First-principles data

HSE06 predicts that nitrogen incorporated on the oxygen sublattice (site 2 of 2) in ReO2F3 (P21/c, No. 14) (1-in-16 replacement) has a theoretical highest occupied to lowest unoccupied eigenvalue gap of 2.960 eV, a total spin moment per cell of 1 μ_B and a maximum local spin moment of 0.542 μ_B.
r2SCAN predicts that a neutral vacancy on the tin sublattice (site 2 of 3) in indium tin sulfide (In2Sn3S7) (P21/m, No. 11) (48-atom supercell) has a theoretical highest occupied to lowest unoccupied eigenvalue gap of 0.301 eV.